Fe8O48SbY23 (P1) / r2SCANh / calculated E_g^SOC: 2.61 eV / ρ_calc: 5.28 g/cm3 / energy relative to competing phases: 27 meV/atom
Cd2Li6Se12Si3Zn (I-4) / hybrid DFT (HSE06) / calculated E_g^SOC: 3.50 eV
Cd8Hg4Mg3S16Sn (P-4m2) / HSEsol / calculated E_g^SOC: 0.61 eV / ρ_calc: 5.05 g/cm3 / energy relative to competing phases: 52 meV/atom
Ga4KNa3Te8 (P422) / hybrid DFT (HSE06) / calculated E_g^SOC: 0.85 eV
Ga11In12P23Si2 (P1) / r2SCANh / calculated E_g^SOC: 1.71 eV / ρ_calc: 4.43 g/cm3 / energy relative to competing phases: 39 meV/atom
Ge3MoO12W2 (C2/m) / hybrid DFT (HSE06) / calculated E_g^SOC: 0.94 eV
Ti4Sn15IrO39F (P1) / r2SCANh / calculated E_g^SOC: 1.51 eV / ρ_calc: 6.68 g/cm3 / energy relative to competing phases: 47 meV/atom
Ba16HgO24Pt7 (Amm2) / hybrid DFT (HSE06) / calculated E_g^SOC: 1.39 eV / ρ_calc: 8.09 g/cm3 / energy relative to competing phases: 14 meV/atom
Li11AgF12 (Pmmm) / hybrid DFT (HSE06) / calculated E_g^SOC: 5.29 eV
Be8Mg7S16Tl (P-4) / r2SCANh / calculated E_g^SOC: 1.31 eV / ρ_calc: 2.70 g/cm3 / energy relative to competing phases: 93 meV/atom
Sr5Bi2SnO12 (P21/c) / hybrid DFT (HSE06) / calculated E_g^SOC: 2.41 eV
Ge6IrNbO24Zn8 (P-1) / r2SCANh / calculated E_g^SOC: 1.59 eV / energy relative to competing phases: 124 meV/atom
CdCu8Mg7P8 (Pm) / hybrid DFT (HSE06) / calculated E_g^SOC: 0.33 eV
HfI18Mg3Sn4 (C2) / hybrid DFT (HSE06) / calculated E_g^SOC: 2.15 eV / ρ_calc: 4.28 g/cm3 / energy relative to competing phases: 30 meV/atom
Cs8BaNi5Te10 (Cm) / hybrid DFT (HSE06) / calculated E_g^SOC: 1.41 eV
O32PdSn7Sr16 (P2/m) / r2SCANh / calculated E_g^SOC: 3.13 eV / ρ_calc: 5.79 g/cm3 / energy relative to competing phases: 6 meV/atom